Calculated properties

## zinc blende SiC, Pt_Si, substituted fraction x = 1/16
WC results
remark: doubtful: it includes the strain energy of another functional's geometry
substitution energy: 4.87 eV

## alpha-ReCsO₄, (0 0 1) slab, t_film = 14.7 Å
r2SCAN+rVV10 results
computed band gap: 4.50 eV

## monoclinic NbTaLa₂O₈ (C2, #5)
optB88-vdW results
remark: doubtful
hole mass (harmonic mean over directions): 1.971 m_e

## BaHfAs2 (P63/mmc)
DFT (PBEsol) results
energy of formation: -1.09 eV/atom

## tetragonal Ru₅IrTa₂Si₄ (I4/mmm, #139)
DFT (PBEsol) results
volume: 13.4 Å³/atom

## SrPt3Al2 (P6/mmm)
MS-PBEl results
density of states within about 0.4 eV of the Fermi level: 0.310 states/eV per atom

## tetragonal Pb₄CaS₅ (I4/m, #87), Va_S× (next to 2 Ca and 4 Pb), 40-site supercell
HSE06 hybrid DFT results
computed widest gap near the Fermi level: 0.847 eV
computed gap between filled and empty levels: 0.847 eV

## rhombohedral Mo₄C₃ (R3m, #160), (11-20) slab, t_film = 6.0 Å
r2SCAN+SOC results
remark: doubtful: it includes the strain energy of another functional's geometry
surface energy: 2.62 J/m2